First-principles data

- Pb4S2SeTe (R3m): MACE-MPA-0 (machine-learned potential) incompressibility 44 GPa
- Sc2GaAl2N5 (R-3m): PBEsol incompressibility 231 GPa
- Y2ZnAl (P4/mmm): HSE06 incompressibility 64 GPa
- ordered Cu3Sn0.5Ge0.5 (P-6m2): SevenNet-0 (machine-learned potential) incompressibility 116 GPa
- ordered In0.5Al2.5N2As (R3): PBEsol incompressibility 103 GPa
- Hf2VCN2 (Imm2): SevenNet-l3i5 (machine-learned potential) (remark: not the ground state) incompressibility 238 GPa
- Sn2Si3Ge3 (Cm): LDA incompressibility 72 GPa
- Ta3MoAs4 (C2): PET-OMAD-S (machine-learned potential) incompressibility 181 GPa
- Hf4CB3 (P4/mmm): MACE-MPA-0 (machine-learned potential) incompressibility 195 GPa
- InAlSe2 (I4/mcm): LDA incompressibility 39 GPa
- Sc6YN7 (I4/mmm): PET-OMAD-S (machine-learned potential) incompressibility 194 GPa
- V2Co (I4/mcm): BEEF-vdW incompressibility 204 GPa